rhombohedral ordered W₀.₅Mo₀.₅F₃ (011̄2) surface [R3̄], top layer a half layer of F, then 2 F and WMo, from the bulk band edges; HSE06; E_vac − E_CBM 2.66 eV
monoclinic Ni₅O₆ (131) surface [C2/m], top layer O, then Ni₅O₄, from the bulk band edges; HSE06; E_vac − E_CBM 4.58 eV
monoclinic P₂Se₆Sn₂ (011) surface [P2₁/c], top layer Se, then Sn, from the bulk band edges; HSE06; E_vac − E_CBM 3.99 eV
CrLiO₆Si₂ pyroxene (110) surface [P2₁/c], top layer 2 O, then 2 Cr, from the bulk band edges; r2SCAN+U; E_vac − E_CBM 3.37 eV